DFT results

transition-state theory on r2SCAN+rVV10 (no better than guessing on published processes) gives the initial uptake of tetrakis(tert-butoxo)hafnium after the inhibitor bis(dimethylamino)dimethylsilane (100 Pa; a layer with a one-molecule gap in each cell wherever it stays) on bare Cu(111) vs. a-SiO2 (4.1 OH/nm²) (precursor at 10 Pa) (remark: this method missed its lab check on sticking probabilities; first steps on ideal surfaces, not a film's selectivity; one patch of a glass that a learned potential made; the limits are for a further step that takes 1 s or no time; the slab has a lower form; this approach missed its lab check on selectivity; uptake on SiO2 may be too high) a lower limit of log10 of the uptake-rate ratio Cu(111)/SiO2 at 350 °C of 1.7 and an upper limit of log10(R_Cu(111)/R_SiO2) for uptake at 350 °C of 5.4.